crystal & symmetry & system & method & remark & result \\
\hline
monoclinic HfO2 & P21/c & interstitial C, net spin 1 μB at charge -3 and 0 μB at charge -4, in a metastable form at charge -4 & DFT-r2SCAN & one charge is never the lowest (negative U); the same atoms are lower as another defect; the host also self-traps holes; such values missed their lab check & emission linewidth at 0 K for hole capture by the -4 charge state 0.44 eV \\
β-Si$_3$N$_4$ & P6$_3$/m & Nb at the Si position (NbSi), overall spin moment 1 μB when the defect charge is 0, 2 μB when it is -1 & DFT-r2SCAN & such values missed their lab check & photoluminescence linewidth at 0 K for recombination of a conduction-band electron with the defect in charge state 0 0.51 eV; emission linewidth at 0 K for hole capture by the -1 charge state 0.51 eV \\
Si & - & Al–Au complex (AlSi–AuSi), overall spin moment 2 μB when the defect charge is 0, 1 μB when it is -1 & DFT-HSE06 & the spin is unsure; such values missed their lab check & photoluminescence linewidth at 0 K for recombination of a conduction-band electron with the defect in charge state 0 0.11 eV; emission linewidth at 0 K for hole capture by the -1 charge state 0.10 eV \\
4H-SiC & - & P–H complex (P$_{\mathrm{Si}}$–H$_{\mathrm{i}}$), h configuration on the Si sublattice, M(q = +1) = 1 μ_B, M(q = 0) = 0 μ_B, with the q = 0 state metastable & DFT-HSE06 & one charge is never the lowest (negative U); such values missed their lab check & photoluminescence linewidth at 0 K for recombination of a conduction-band electron with the defect in charge state +1 0.40 eV; emission linewidth at 0 K for hole capture by the 0 charge state 0.45 eV \\